DFT results

compound & space group & method & result \\
\hline
triclinic La6IrBr10 (lanthanum iridium bromide) & P-1 & r²SCAN+rVV10 & 5d-projected electron count per La site in the occupied bands 1.8; lanthanum 5d band centre (filled states only, valence band top at zero) -3.30 eV; 4f-projected electron count per La site in the occupied bands 0.2; lanthanum 4f band centre (filled states only, valence band top at zero) -3.17 eV; 5d-projected electron count per Ir site in the occupied bands 7.7; iridium 5d band centre (filled states only, valence band top at zero) -3.07 eV \\
tetragonal intermetallic Ca2Pt3ZnAl4 & P-4m2 & r2SCAN & 5d-projected electron count per Pt site in the occupied bands 9.2; centroid of the occupied Pt 5d PDOS (E_F = 0) -3.87 eV; 3d-projected electron count per Zn site in the occupied bands 9.9; centroid of the occupied Zn 3d PDOS (E_F = 0) -7.73 eV; 3p-projected electron count per Al site in the occupied bands 2.4; centroid of the occupied Al 3p PDOS (E_F = 0) -3.29 eV \\